Relaxed structures from a DFT study of the recoil ejection of HfF from the surface of a rearranged form of amorphous HfO2 with F, then modified (O replaced by 2 F: 3.3 per nm²)

They can include metastable forms, forms that only their symmetry keeps from distorting, and reference structures, such as a clean host or a free molecule. Many lattices were held, and may come from another functional. Learned potentials proposed many of the starting structures, and made any amorphous part.

A slab (16 F, 6 H, 28 Hf and 51 O atoms), relaxed in r2SCAN with the first 49 atoms held:
101
Lattice="11.0452 0 0 -0.3012 10.8186 0 0 0 26.7" pbc="T T F"
H 3.936 6.808 2
O 4.147 7.473 2.655
H 0.503 1.544 3.021
H 2.618 3.776 3.006
O 1.034 0.885 3.479
O 1.971 3.436 3.627
H 6.892 8.544 3.691
O 1.544 9.102 3.869
O 9.528 8.735 4.065
Hf 3.057 7.979 4.209
H 4.377 10.627 4.22
O 2.018 6.307 4.3
O 4.565 9.685 4.311
O 6.901 8.257 4.61
Hf -0.088 9.996 4.559
O 10.165 4.413 4.75
Hf 2.333 1.742 4.914
O 4.261 1.958 4.916
Hf 1.026 4.792 4.981
H 6.879 6.044 4.958
O 9.872 0.572 5.287
O 6.962 5.309 5.578
O 7.571 2.533 5.751
Hf 8.725 8.243 5.782
O 1.72 0.124 5.932
Hf 5.617 9.168 6.042
O 1.548 3.061 6.13
Hf 8.717 4.309 6.109
O 3.958 7.954 6.117
Hf 5.618 2.347 6.356
O 9.403 6.454 6.389
O 10.53 9.066 6.431
O 5.564 0.263 6.567
Hf 8.797 1.012 6.78
O 7.66 9.826 6.836
O 0.983 5.385 6.872
O 5.046 4.194 6.951
O 6.887 7.56 6.973
O 9.74 2.813 7.215
Hf 6.206 5.764 7.69
O 1.466 8.172 7.661
Hf 0.733 10.249 7.7
Hf -0.152 6.857 7.828
Hf 0.517 3.438 7.92
O 7.726 4.499 7.956
O 4.279 2.079 8.061
O 6.846 1.814 8.203
Hf 3.387 7.977 8.179
O 5.192 9.052 8.168
O 10.029 0.209 8.208
O 4.232 6.129 8.345
O 1.036 1.537 8.377
O 10.338 5.018 8.622
O 2.826 10.171 8.551
Hf 5.177 0.296 8.684
Hf 4.067 3.954 8.799
O 9.394 8.093 8.788
Hf 7.356 8.704 8.779
F 2.087 4.399 8.904
O 6.831 6.797 9.419
Hf 7.495 3.171 9.545
O 6.681 10.439 9.56
O 5.768 4.181 9.701
O 0.457 9.861 9.684
O 0.428 6.856 9.897
Hf 10.772 1.057 9.981
O 3.009 8.133 10.21
O 8.815 1.724 10.263
O 0.128 3.144 10.257
O 4.302 0.459 10.521
F 3.317 3.045 10.566
Hf 10.408 5.108 10.598
O 8.398 4.701 10.651
Hf 10.169 8.537 10.725
Hf 2.273 10.141 10.687
O 7.932 8.609 10.913
F 3.673 5.529 10.971
O 1.464 1.046 11.131
F 6.443 1.821 11.09
Hf 7.527 6.508 11.247
Hf 7.992 0.097 11.309
O 9.641 10.434 11.259
Hf 1.957 6.926 11.404
O 9.522 6.748 11.606
O 1.062 5.074 11.7
O 0.94 8.55 11.842
Hf 1.645 3 11.882
F 5.615 6.986 11.994
F 5.886 10.327 12.186
Hf 4.866 1.095 12.442
F 3.206 10.235 12.547
F 6.79 5.13 12.649
F 5.156 3.225 12.66
Hf 4.688 5.241 12.832
F 3.038 1.837 12.932
F 8.101 0.992 12.999
F 3.194 6.779 13.028
F 0.242 2.757 13.126
F 2.941 4.225 13.113
F 5.275 0.833 14.259
F 4.941 5.535 14.656
